Simulation summary

Q: What does DFT (PBEsol) give for Ag3AsSe4 (Pmn21, No. 31)?
A: The mean atomic volume is 24 Å³ per atom.